{"compound": "PbSn4Se5", "space_group": "No. 139", "system": "+1.2% biaxial strain parallel to (001)", "method": "PET-MAD-S 1.6 (machine-learned potential)", "volume [A^3/atom]": 28.5}
{"compound": "AlBP2", "space_group": "R3m", "system": "at 4.5 GPa", "method": "PET-OMAD-S (machine-learned potential)", "volume [A^3/atom]": 15.1}
{"compound": "Ti4Co7Ge6", "space_group": "Im-3m", "system": "at 1.5 GPa", "method": "PET-OMat-S (machine-learned potential)", "volume [A^3/atom]": 13.1}
{"compound": "CaBeO4", "space_group": "No. 14", "method": "GGA-PBEsol", "volume [A^3/atom]": 9.3}
{"compound": "MnCu2", "space_group": "No. 62", "system": "uniaxially strained by +4.5% along [100]", "method": "GGA-PBE", "volume [A^3/atom]": 12.7}
{"compound": "SrBiCuSe3", "space_group": "No. 63", "method": "SevenNet-l3i5 (machine-learned potential)", "volume [A^3/atom]": 25.6}
{"compound": "Ge3C", "space_group": "No. 186", "system": "+2.25% biaxial strain parallel to (0001)", "method": "GFN1-xTB (tight binding)", "volume [A^3/atom]": 19.2}
{"compound": "Au7Cu3", "space_group": "No. 5", "system": "+1.5% biaxial strain parallel to (100)", "method": "GGA-PBE", "volume [A^3/atom]": 16.8}